DFT results

According to r2SCAN on HSE06 geometries, N on O's site next to interstitial Li in monoclinic HfO2 (P21/c) (charge -1, spin 1/2, on the O site with 4 Hf at a mean 2.20 Å, about C1 symmetry, nucleus: Hf with 7 O at 2.05 to 2.24 Å, 3.41 Å from the atom with the most spin) (remark: hardly checked against measurements for such a metal; this charge is never the stable one; the orbital term is left out, and may be large; the isotropic part lacks core polarization) has an isotropic hyperfine coupling constant of ¹⁷⁷Hf of 20.3 MHz and a dipolar ¹⁷⁷Hf hyperfine coupling constant T (A∥ = a_iso + 2T) of -1.00 MHz.